Relaxed structures from a DFT study of a C vacancy near the interface of SiO2 on the polar faces of 4H-SiC (model 3)

They can include metastable forms and reference structures, such as a clean host or a free molecule. Learned potentials proposed many of the starting structures, and made any amorphous part.

A periodic cell (C90H8O62Si119, charge +1, net moment 1 μB), relaxed in HSE06:
279
Lattice="11.0972 0 0 -0.4268 11.089 0 -0.2774 0.1456 26.3739" pbc="T T T"
C 4.107 4.507 0.602
C 3.257 7.495 0.593
C 0.012 0.061 0.749
C 8.004 0.828 0.673
C 5.009 1.54 0.691
C 1.939 2.189 0.747
C 10.112 3.019 0.74
C 7.12 3.796 0.665
C 5.465 9.662 0.676
C 1.139 5.226 0.751
C 9.276 5.991 0.806
C 6.296 6.73 0.768
C 0.305 8.181 0.793
C 2.377 10.418 0.82
C 8.445 9.028 0.917
Si 3.696 2.764 1.228
Si 9.748 1.265 1.27
Si 6.715 2.069 1.286
Si 0.712 3.501 1.339
Si 8.833 4.256 1.319
Si 5.831 4.997 1.297
Si 2.854 5.748 1.264
Si 4.995 7.955 1.296
Si 4.143 10.899 1.256
Si -0.118 6.46 1.371
Si 8.003 7.221 1.369
Si 2.01 8.664 1.37
Si 10.208 9.458 1.409
Si 7.053 10.291 1.429
Si 1.603 0.551 1.617
C 9.687 1.226 3.198
C 6.723 2.048 3.172
C 3.715 2.763 3.156
C 0.737 3.482 3.229
C 8.856 4.224 3.213
C 5.859 4.986 3.19
C 2.893 5.735 3.175
C 8.037 7.199 3.245
C 5.046 7.975 3.199
C 4.136 10.884 3.167
C -0.088 6.445 3.253
C 2.048 8.657 3.255
C 10.199 9.396 3.287
C 1.606 0.535 3.407
Si 6.275 0.317 3.715
Si 8.432 2.5 3.834
Si 5.422 3.263 3.815
Si 2.456 3.998 3.827
Si 7.576 5.449 3.846
Si 4.593 6.216 3.835
Si 3.334 1.056 3.88
Si 0.305 1.776 3.911
Si 10.567 4.724 3.862
Si 1.618 6.936 3.873
Si 9.749 7.67 3.893
Si 6.763 8.35 3.917
Si 3.746 9.169 3.858
Si 8.971 10.604 3.941
Si 0.792 9.877 3.953
C 6.338 0.257 5.644
C 8.449 2.5 5.722
C 5.449 3.243 5.706
C 2.47 3.991 5.724
C 7.587 5.46 5.732
C 4.596 6.207 5.723
C 3.749 9.16 5.744
C 3.342 1.035 5.758
C 0.328 1.775 5.781
C 10.581 4.728 5.75
C 1.621 6.941 5.76
C 9.733 7.681 5.773
C 6.736 8.407 5.763
C 0.774 9.889 5.817
C 8.89 10.629 5.785
Si 6.737 2.003 6.316
Si 5.874 4.97 6.349
Si 1.624 0.542 6.406
Si 9.726 1.284 6.391
Si 3.749 2.764 6.365
Si 0.767 3.505 6.385
Si 8.876 4.23 6.357
Si 2.895 5.71 6.375
Si -0.08 6.448 6.394
Si 8.031 7.175 6.383
Si 5.012 7.921 6.379
Si 2.053 8.655 6.413
Si 10.169 9.389 6.431
Si 7.169 10.135 6.368
Si 4.19 10.879 6.351
C 6.73 1.997 8.199
C 3.744 2.762 8.239
C 8.883 4.235 8.229
C 5.872 4.972 8.226
C 7.167 10.13 8.243
C 4.184 10.882 8.233
C 1.619 0.544 8.29
C 9.728 1.269 8.253
C 0.773 3.502 8.266
C 2.894 5.713 8.258
C -0.077 6.463 8.275
C 8.027 7.19 8.251
C 5.02 7.922 8.255
C 2.049 8.663 8.293
C 10.159 9.406 8.304
Si 7.166 3.737 8.82
Si 8.019 0.771 8.854
Si 5.015 1.525 8.857
Si 2.053 2.273 8.916
Si 10.159 2.993 8.873
Si 4.162 4.477 8.884
Si 1.193 5.228 8.913
Si 9.314 5.965 8.883
Si 6.319 6.699 8.866
Si 3.317 7.426 8.924
Si 8.455 8.904 8.921
Si 5.456 9.647 8.878
Si 2.475 10.393 8.906
Si -0.521 11.137 8.931
Si 0.345 8.183 8.951
C 8.013 0.76 10.719
C 5.004 1.525 10.736
C 10.16 2.983 10.743
C 7.171 3.742 10.679
C 6.328 6.705 10.735
C 2.056 2.282 10.817
C 4.154 4.48 10.77
C 1.188 5.234 10.805
C 9.329 5.974 10.758
C 3.309 7.424 10.824
C 8.465 8.896 10.825
C 5.453 9.641 10.756
C 2.469 10.399 10.796
C -0.53 11.146 10.832
C 0.348 8.202 10.86
Si 6.731 2.011 11.268
Si 8.89 4.237 11.299
Si 5.884 4.975 11.294
Si 1.619 0.553 11.431
Si 9.676 1.285 11.421
Si 0.749 3.509 11.406
Si 8.033 7.149 11.431
Si 5.034 7.91 11.384
Si 7.164 10.13 11.38
Si 4.184 10.885 11.383
Si 3.772 2.771 11.461
Si 2.883 5.694 11.473
Si -0.075 6.47 11.461
Si 2.063 8.691 11.488
Si 10.16 9.431 11.512
C 6.726 1.994 13.072
C 8.918 4.251 13.116
C 5.866 4.984 13.105
C 7.151 10.107 13.249
C 1.617 0.589 13.308
C 9.619 1.3 13.339
C 0.718 3.519 13.28
C 5.04 7.878 13.252
C 4.203 10.883 13.261
C 3.807 2.78 13.434
C 2.875 5.675 13.426
C -0.051 6.487 13.373
C 8.038 7.102 13.351
C 2.094 8.723 13.416
C 10.165 9.46 13.466
Si 6.337 0.333 13.762
Si 0.248 1.796 13.829
Si 8.291 2.653 13.841
Si 6.752 8.348 13.831
Si 3.372 1.023 13.907
Si 5.66 3.298 13.87
Si 10.522 4.76 13.881
Si 7.546 5.259 13.864
Si 4.645 6.136 13.855
Si 2.399 3.912 14.029
Si 1.661 6.998 14.028
Si 9.725 7.682 14.004
Si 3.87 9.161 13.951
Si 8.788 10.661 13.989
Si 0.819 9.995 14.058
C 7.172 3.726 15.082
O 6.471 0.565 15.373
O 0.096 1.873 15.437
O 3.432 0.842 15.526
O 10.21 4.835 15.507
O 4.87 5.932 15.463
H 9.705 7.654 15.485
O 6.721 8.251 15.453
O 4.248 9.146 15.576
O 8.47 10.683 15.619
O 2.057 3.635 15.655
O 1.776 7.208 15.66
O 1.024 10.25 15.698
H 7.173 3.72 16.167
Si 7.125 11.107 16.443
Si 1.019 2.654 16.504
Si 5.567 8.746 16.475
Si 2.405 0.174 16.582
Si 10.52 4.891 17.094
Si 4.717 6.052 17.06
Si 1.868 6.769 17.217
O 1.71 1.454 17.316
O 6.314 9.951 17.257
O 7.924 1.194 17.465
O 0.013 3.438 17.494
O 0.595 5.881 17.483
O 3.182 5.889 17.468
O 5.223 7.537 17.485
O 5.51 4.875 17.803
O 2.723 10.543 17.806
O 9.337 5.496 18.025
O 1.83 7.859 18.409
Si 7.607 1.673 18.953
O 7.03 3.178 18.988
Si 5.732 4.113 19.206
Si 9.623 6.287 19.439
O 10.517 7.654 19.419
Si 2.58 10.548 19.418
O 4.471 3.196 19.637
O 6.54 0.687 19.684
Si 0.916 8.23 19.706
O 8.993 1.634 19.79
O 1.159 9.84 19.825
O 3.829 9.637 19.924
O 3.059 0.958 20.05
O 8.172 6.719 19.981
O 6.015 5.221 20.348
O 10.383 5.198 20.383
O 5.864 7.874 20.514
Si 3.841 2.194 20.753
Si 6.783 6.574 20.778
Si 4.774 8.95 21.038
O 1.366 7.64 21.16
Si 6.274 0.613 21.289
Si 9.037 1.712 21.394
O 5.016 1.545 21.662
O 5.588 10.171 21.746
O 2.922 3.064 21.754
Si 10.347 4.514 21.84
O 9.417 3.199 21.856
O 10.089 0.658 22.016
O 7.587 1.261 21.984
O 2.795 5.717 22.098
O 3.81 8.155 22.056
Si 2.468 7.294 22.289
O 0.695 4.16 22.439
O 7.147 6.43 22.358
Si 2.294 4.27 22.614
O 9.66 5.579 22.829
O 8.726 9.65 23.34
Si 8.263 6.034 23.442
Si 9.475 11.079 23.46
O 2.012 7.607 23.857
O -0.149 11.052 24.12
O 2.697 4.207 24.203
O 8.639 7.304 24.366
O 9.012 0.85 24.492
O 7.75 4.941 24.492
O 6.41 8.628 24.519
Si 8.016 8.761 24.482
O 5.265 4.15 24.609
O 7.122 2.45 24.673
O 3.931 9.137 24.708
O 5.934 11.123 24.68
O 4.072 6.423 24.776
Si 3.154 7.744 25.045
Si 3.902 4.838 25.1
Si 7.567 1.01 25.188
Si 6.746 3.906 25.182
Si 5.362 9.692 25.187
Si 0.801 0.407 25.563
O 1.35 1.971 25.725
O 1.708 10.55 25.793
O 8.382 9.485 25.889
H 4.738 1.674 25.966
H 9.87 3.173 26.016
H 0.813 5.359 26.026
H 6.05 6.876 26.048
H 9.026 6.156 26.091
H 0.033 8.331 26.07

A periodic cell (C90H8O62Si119), relaxed in HSE06:
279
Lattice="11.0972 0 0 -0.4268 11.089 0 -0.2774 0.1456 26.3739" pbc="T T T"
O 9.086 9.001 0.063
C 4.134 4.54 0.641
C 3.34 7.494 0.576
C 0.035 0.124 0.662
C 7.969 0.851 0.723
C 5 1.591 0.737
C 10.107 3.074 0.738
C 7.124 3.862 0.687
C 0.454 8.135 0.709
C 5.408 9.742 0.746
C 1.971 2.242 0.803
C 1.156 5.232 0.755
C 2.363 10.451 0.789
C 9.256 6.127 0.922
C 6.374 6.841 0.865
Si 10.338 9.431 1.125
Si 9.73 1.297 1.256
Si 6.702 2.143 1.331
Si 3.709 2.81 1.298
Si 5.862 5.073 1.344
Si 2.872 5.764 1.276
Si 5.017 8.007 1.342
Si 2.094 8.666 1.341
Si 4.09 10.955 1.289
Si 0.712 3.523 1.366
Si 8.832 4.325 1.361
Si -0.082 6.476 1.385
Si 1.597 0.575 1.607
Si 8.001 7.361 1.685
Si 6.777 10.525 1.729
C 7.734 9.31 2.602
C 10.298 9.296 3.094
C 9.672 1.169 3.156
C 6.671 2.141 3.205
C 3.692 2.77 3.201
C 0.72 3.458 3.246
C 8.864 4.154 3.238
C 5.84 4.996 3.226
C 2.887 5.715 3.185
C 5.019 7.94 3.226
C 2.096 8.635 3.227
C 4.041 10.915 3.19
C -0.056 6.404 3.26
C 1.567 0.522 3.39
C 8.056 6.972 3.456
Si 6.183 0.405 3.685
Si 8.949 10.428 3.666
Si 8.419 2.441 3.823
Si 5.386 3.297 3.847
Si 2.429 3.991 3.842
Si 6.779 8.262 3.838
Si 3.276 1.058 3.893
Si 0.258 1.738 3.89
Si 10.56 4.694 3.873
Si 7.574 5.315 3.931
Si 4.574 6.216 3.851
Si 1.632 6.924 3.867
Si 9.771 7.61 3.882
Si 3.757 9.171 3.862
Si 0.809 9.832 3.871
C 6.306 0.254 5.629
C 8.858 10.56 5.624
C 8.432 2.46 5.715
C 5.419 3.232 5.732
C 2.444 3.979 5.738
C 4.582 6.189 5.741
C 6.721 8.396 5.718
C 3.734 9.151 5.746
C 3.307 1.025 5.766
C 0.301 1.748 5.764
C 10.561 4.706 5.761
C 7.561 5.391 5.8
C 1.616 6.926 5.757
C 9.74 7.654 5.765
C 0.752 9.861 5.761
Si 9.696 1.212 6.32
Si 6.713 1.982 6.306
Si 8.012 7.152 6.345
Si 7.155 10.113 6.294
Si 4.171 10.872 6.338
Si 1.593 0.514 6.378
Si 3.721 2.749 6.37
Si 0.742 3.476 6.378
Si 8.862 4.183 6.373
Si 5.847 4.945 6.379
Si 2.881 5.696 6.378
Si -0.087 6.429 6.386
Si 5.01 7.913 6.358
Si 2.035 8.644 6.39
Si 10.139 9.372 6.367
C 9.707 1.227 8.21
C 6.712 1.98 8.197
C 3.722 2.744 8.245
C 8.871 4.202 8.242
C 8.011 7.168 8.231
C 5.008 7.907 8.243
C 7.155 10.113 8.2
C 4.166 10.868 8.227
C 1.596 0.519 8.273
C 0.753 3.476 8.263
C 5.847 4.953 8.25
C 2.875 5.695 8.263
C -0.092 6.441 8.271
C 2.03 8.649 8.278
C 10.139 9.39 8.264
Si 8.002 0.745 8.826
Si 4.998 1.508 8.848
Si 7.148 3.715 8.819
Si 2.032 2.248 8.904
Si 10.141 2.954 8.854
Si 4.139 4.459 8.889
Si 1.174 5.205 8.905
Si 9.296 5.944 8.867
Si 6.304 6.684 8.855
Si 3.302 7.412 8.907
Si 0.323 8.168 8.924
Si 8.437 8.887 8.885
Si 5.446 9.633 8.851
Si 2.457 10.376 8.889
Si 10.554 11.11 8.903
C 7.997 0.741 10.701
C 4.988 1.51 10.73
C 10.143 2.957 10.732
C 7.155 3.725 10.68
C 9.313 5.957 10.749
C 6.313 6.691 10.73
C 5.441 9.627 10.741
C 2.038 2.261 10.81
C 4.134 4.464 10.775
C 1.17 5.216 10.802
C 3.293 7.41 10.816
C 0.329 8.188 10.845
C 8.449 8.881 10.805
C 2.452 10.383 10.785
C 10.549 11.126 10.815
Si 6.717 1.993 11.255
Si 8.877 4.217 11.286
Si 5.867 4.96 11.286
Si 1.599 0.534 11.415
Si 9.659 1.263 11.403
Si 0.732 3.489 11.393
Si -0.092 6.455 11.447
Si 8.018 7.135 11.415
Si 5.019 7.896 11.37
Si 7.15 10.115 11.362
Si 4.169 10.869 11.365
Si 3.754 2.752 11.451
Si 2.866 5.68 11.467
Si 2.044 8.676 11.471
Si 10.14 9.415 11.493
C 6.713 1.979 13.062
C 8.907 4.237 13.109
C 5.851 4.971 13.1
C 5.025 7.864 13.246
C 7.136 10.095 13.239
C 4.187 10.869 13.248
C 1.599 0.574 13.298
C 9.604 1.285 13.327
C 0.703 3.505 13.272
C 8.022 7.09 13.342
C 3.791 2.764 13.427
C 2.862 5.663 13.428
C -0.065 6.475 13.367
C 2.077 8.71 13.407
C 10.146 9.448 13.459
Si 6.32 0.32 13.749
Si 0.231 1.783 13.817
Si 8.277 2.638 13.828
Si 6.737 8.338 13.82
Si 3.355 1.007 13.892
Si 5.647 3.283 13.859
Si 10.509 4.749 13.874
Si 7.532 5.245 13.852
Si 4.634 6.122 13.853
Si 3.853 9.149 13.937
Si 2.385 3.898 14.018
Si 1.647 6.987 14.023
Si 9.708 7.669 13.993
Si 0.801 9.98 14.046
Si 8.769 10.653 13.982
C 7.159 3.71 15.073
O 6.444 0.561 15.363
O 0.075 1.865 15.427
O 6.708 8.253 15.445
O 3.414 0.828 15.514
O 10.207 4.834 15.508
O 4.876 5.917 15.466
H 9.689 7.641 15.475
O 2.044 3.621 15.648
O 4.23 9.143 15.565
O 8.446 10.701 15.618
O 1.766 7.203 15.66
O 1.007 10.234 15.691
H 7.161 3.703 16.158
Si 7.098 11.12 16.441
Si 1.003 2.642 16.49
Si 5.551 8.751 16.462
Si 2.388 0.161 16.569
Si 10.522 4.887 17.094
Si 4.718 6.053 17.061
Si 1.87 6.764 17.215
O 1.689 1.439 17.302
O 6.294 9.955 17.251
O 7.87 1.208 17.478
O 0.008 3.43 17.49
O 0.6 5.874 17.488
O 3.18 5.874 17.457
O 5.203 7.546 17.475
O 5.515 4.907 17.85
O 2.709 10.543 17.8
O 9.353 5.488 18.045
O 1.852 7.848 18.418
Si 7.569 1.687 18.973
O 7.029 3.207 19.031
Si 5.744 4.161 19.263
Si 2.572 10.58 19.413
Si 9.635 6.278 19.461
O 10.564 7.622 19.457
O 6.474 0.731 19.701
O 4.475 3.256 19.709
Si 0.955 8.221 19.729
O 8.953 1.599 19.812
O 1.171 9.838 19.831
O 3.837 9.705 19.936
O 3.026 1.006 20.012
O 8.189 6.762 19.961
O 10.327 5.174 20.436
O 6.056 5.277 20.396
O 5.896 7.95 20.426
Si 3.793 2.225 20.77
Si 6.808 6.664 20.774
Si 4.808 8.995 21.013
O 1.425 7.654 21.186
Si 6.223 0.658 21.312
Si 9 1.653 21.42
O 4.93 1.535 21.693
O 2.841 3.071 21.762
O 5.611 10.202 21.755
O 9.545 3.078 21.9
Si 10.311 4.494 21.898
O 9.903 0.456 22.016
O 7.505 1.369 21.994
O 3.886 8.143 22.015
O 2.849 5.714 22.092
Si 2.55 7.294 22.296
O 7.166 6.651 22.359
O 0.679 4.28 22.509
Si 2.283 4.302 22.645
O 9.511 5.486 22.87
Si 8.186 6.124 23.488
Si 9.566 11.078 23.545
O 9.306 9.508 23.754
O 2.171 7.608 23.876
O 0.371 0.41 24.032
O 2.687 4.237 24.225
O 8.912 0.633 24.544
O 7.473 5.098 24.469
O 8.692 7.262 24.501
O 6.213 0.211 24.749
O 7.372 2.55 24.713
O 5.197 3.898 24.688
O 4.227 9.003 24.683
O 4.212 6.337 24.78
Si 8.411 8.783 24.893
O 6.821 9 24.857
Si 3.924 4.773 25.142
Si 3.338 7.691 25.054
Si 7.524 1.051 25.247
Si 6.721 3.915 25.219
Si 5.477 9.802 25.315
Si 0.888 0.577 25.532
O 1.733 10.634 25.746
O 1.452 2.107 25.76
H 4.713 1.723 26.014
H 9.872 3.251 26.015
H 0.829 5.351 26.032
H 0.265 8.169 25.995
H 8.917 6.333 26.211
H 6.242 6.988 26.156

A periodic cell (C90H8O62Si119, charge -1, net moment 1 μB), relaxed in HSE06:
279
Lattice="11.0972 0 0 -0.4268 11.089 0 -0.2774 0.1456 26.3739" pbc="T T T"
C 7.984 0.871 0.636
C 4.091 4.514 0.635
C 3.282 7.518 0.599
C -0.003 0.127 0.702
C 4.985 1.563 0.716
C 7.099 3.828 0.675
C 5.433 9.714 0.699
C 1.933 2.208 0.785
C 10.091 3.049 0.773
C 1.127 5.238 0.783
C 6.292 6.763 0.825
C 0.323 8.155 0.78
C 2.345 10.435 0.812
C 9.24 6.053 0.859
Si 10.049 9.441 0.886
Si 9.717 1.273 1.285
Si 6.699 2.098 1.296
Si 3.678 2.775 1.275
Si 8.813 4.292 1.349
Si 5.82 5.027 1.329
Si 2.848 5.77 1.283
Si 5.011 8.005 1.341
Si 4.103 10.919 1.271
Si 0.697 3.51 1.37
Si -0.132 6.478 1.41
Si 1.992 8.677 1.377
C 8.283 9.104 1.367
Si 7.965 7.268 1.517
Si 6.971 10.399 1.523
Si 1.557 0.545 1.621
C 9.624 1.148 3.211
C 6.69 2.081 3.181
C 3.693 2.764 3.189
C 8.843 4.198 3.241
C 5.845 4.99 3.221
C 2.9 5.743 3.196
C 5.096 8.022 3.24
C 4.096 10.902 3.179
C 0.714 3.458 3.258
C -0.083 6.416 3.286
C 2.056 8.652 3.263
C 10.185 9.339 3.279
C 1.571 0.518 3.412
C 8.036 7.118 3.364
Si 6.293 0.296 3.622
Si 8.412 2.463 3.833
Si 5.403 3.268 3.829
Si 2.438 3.997 3.84
Si 4.613 6.254 3.849
Si 3.299 1.045 3.884
Si 0.249 1.726 3.91
Si 10.552 4.705 3.879
Si 7.568 5.418 3.897
Si 1.615 6.936 3.878
Si 9.756 7.658 3.902
Si 3.753 9.179 3.862
Si 0.733 9.843 3.917
Si 8.858 10.414 3.931
Si 6.906 8.465 3.974
C 6.336 0.235 5.629
C 8.438 2.475 5.735
C 5.435 3.228 5.726
C 2.455 3.981 5.743
C 4.59 6.197 5.745
C 3.325 1.022 5.769
C 0.31 1.754 5.791
C 10.567 4.708 5.774
C 7.573 5.423 5.783
C 1.614 6.929 5.774
C 9.726 7.652 5.806
C 6.733 8.377 5.833
C 3.745 9.148 5.759
C 0.766 9.871 5.816
C 8.884 10.603 5.814
Si 6.725 1.972 6.305
Si 4.192 10.868 6.335
Si 1.607 0.518 6.396
Si 9.71 1.244 6.387
Si 3.734 2.748 6.366
Si 0.751 3.482 6.385
Si 8.863 4.199 6.372
Si 5.86 4.951 6.365
Si 2.887 5.701 6.378
Si -0.091 6.433 6.401
Si 8.022 7.151 6.403
Si 5.016 7.91 6.388
Si 2.044 8.649 6.406
Si 10.158 9.373 6.425
Si 7.166 10.115 6.375
C 6.719 1.98 8.209
C 5.858 4.955 8.25
C 4.174 10.868 8.239
C 1.605 0.527 8.297
C 9.717 1.252 8.267
C 3.731 2.746 8.251
C 0.762 3.483 8.28
C 8.875 4.213 8.253
C 2.883 5.698 8.273
C -0.084 6.443 8.295
C 8.02 7.166 8.282
C 5.005 7.906 8.277
C 2.038 8.648 8.302
C 10.152 9.387 8.32
C 7.154 10.118 8.269
Si 7.154 3.717 8.825
Si 8.008 0.755 8.858
Si 5.005 1.508 8.854
Si 2.04 2.253 8.915
Si 10.149 2.971 8.879
Si 4.149 4.461 8.889
Si 1.183 5.209 8.916
Si 9.306 5.946 8.893
Si 6.308 6.684 8.874
Si 3.305 7.412 8.926
Si 8.445 8.888 8.923
Si 5.445 9.633 8.88
Si 2.463 10.377 8.9
Si 10.563 11.117 8.93
Si 0.334 8.167 8.952
C 8.002 0.747 10.733
C 4.993 1.51 10.744
C 7.16 3.727 10.693
C 2.044 2.265 10.826
C 10.15 2.967 10.759
C 4.141 4.465 10.783
C 1.177 5.217 10.817
C 9.321 5.956 10.777
C 6.316 6.69 10.751
C 3.295 7.409 10.837
C 8.454 8.88 10.839
C 5.439 9.627 10.768
C 2.455 10.384 10.801
C 10.555 11.13 10.844
C 0.337 8.186 10.873
Si 6.719 1.996 11.271
Si 8.88 4.22 11.306
Si 5.872 4.959 11.297
Si 1.605 0.537 11.43
Si 9.665 1.269 11.423
Si 0.739 3.493 11.409
Si 8.023 7.133 11.435
Si 5.021 7.896 11.385
Si 7.152 10.115 11.379
Si 4.168 10.869 11.379
Si 3.76 2.755 11.459
Si 2.87 5.68 11.475
Si -0.085 6.455 11.466
Si 2.049 8.677 11.488
Si 10.148 9.415 11.514
C 6.712 1.978 13.08
C 8.907 4.236 13.129
C 5.854 4.968 13.113
C 1.603 0.575 13.316
C 9.607 1.286 13.35
C 0.707 3.505 13.29
C 5.027 7.864 13.26
C 7.138 10.092 13.254
C 4.185 10.867 13.262
C 3.794 2.767 13.44
C 2.863 5.662 13.437
C -0.061 6.473 13.386
C 8.025 7.087 13.363
C 2.08 8.711 13.426
C 10.151 9.446 13.479
Si 6.318 0.314 13.752
Si 0.235 1.783 13.834
Si 8.277 2.637 13.846
Si 6.739 8.335 13.833
Si 3.357 1.01 13.904
Si 5.646 3.282 13.874
Si 10.512 4.747 13.886
Si 7.533 5.244 13.87
Si 4.633 6.122 13.854
Si 2.388 3.9 14.031
Si 1.651 6.986 14.035
Si 9.712 7.668 14.011
Si 3.855 9.147 13.952
Si 8.772 10.649 13.991
Si 0.805 9.982 14.062
C 7.157 3.709 15.09
O 6.425 0.531 15.367
O 0.083 1.868 15.446
O 3.417 0.839 15.528
O 10.21 4.828 15.52
O 4.858 5.922 15.466
H 9.693 7.639 15.493
O 6.709 8.243 15.459
O 4.23 9.132 15.583
O 8.444 10.679 15.626
O 2.05 3.628 15.664
O 1.773 7.201 15.673
O 1.012 10.241 15.708
H 7.158 3.701 16.174
Si 7.089 11.096 16.432
Si 1.008 2.649 16.506
Si 5.551 8.734 16.475
Si 2.393 0.171 16.581
Si 10.523 4.892 17.103
Si 4.71 6.04 17.059
Si 1.87 6.769 17.229
O 1.695 1.447 17.32
O 6.297 9.939 17.264
O 7.849 1.215 17.429
O 0.013 3.438 17.506
O 0.597 5.883 17.5
O 3.178 5.877 17.479
O 5.212 7.524 17.487
O 5.504 4.859 17.795
O 2.723 10.554 17.805
O 9.346 5.506 18.035
O 1.847 7.858 18.424
Si 7.564 1.664 18.931
O 7.028 3.185 19.007
Si 5.734 4.128 19.215
Si 9.644 6.316 19.439
O 10.536 7.686 19.414
Si 2.581 10.575 19.417
O 6.48 0.7 19.662
O 8.97 1.559 19.716
O 4.47 3.225 19.666
Si 0.936 8.247 19.723
O 1.164 9.86 19.818
O 3.829 9.668 19.919
O 3.055 0.987 20.041
O 8.19 6.747 19.964
O 6.024 5.265 20.321
O 10.424 5.258 20.392
O 5.89 7.926 20.424
Si 6.79 6.625 20.746
Si 3.831 2.215 20.773
Si 4.794 8.964 21.007
O 1.389 7.678 21.181
Si 6.262 0.624 21.28
Si 9.043 1.69 21.32
O 5.004 1.552 21.67
O 9.415 3.193 21.696
O 5.593 10.18 21.733
O 2.897 3.074 21.764
Si 10.324 4.504 21.816
O 7.589 1.276 21.926
O 10.125 0.699 21.951
O 3.863 8.111 21.996
O 2.765 5.716 22.101
O 7.11 6.515 22.325
Si 2.504 7.304 22.303
O 0.662 4.165 22.446
Si 2.262 4.275 22.64
O 9.536 5.462 22.815
O 8.89 9.635 23.134
Si 8.197 6.073 23.428
Si 9.538 11.096 23.398
O 2.124 7.652 23.869
O 0.336 0.172 24.047
O 2.658 4.211 24.218
O 8.752 7.308 24.263
O 8.952 0.745 24.413
O 7.545 5.101 24.507
Si 8.421 8.848 24.486
O 7.287 2.552 24.634
O 6.281 0.153 24.685
O 5.194 3.986 24.655
O 4.223 8.991 24.653
O 4.117 6.349 24.781
O 6.842 8.913 24.844
Si 3.883 4.782 25.143
Si 3.282 7.723 25.068
Si 7.561 1.064 25.162
Si 6.713 3.926 25.204
Si 5.511 9.755 25.269
Si 0.812 0.493 25.545
O 9.371 9.436 25.597
O 1.4 2.037 25.742
O 1.693 10.586 25.774
H 4.7 1.695 25.992
H 9.852 3.191 26.048
H 0.795 5.367 26.06
H 8.964 6.246 26.143
H 6.119 6.919 26.11
H 0.177 8.148 26.074
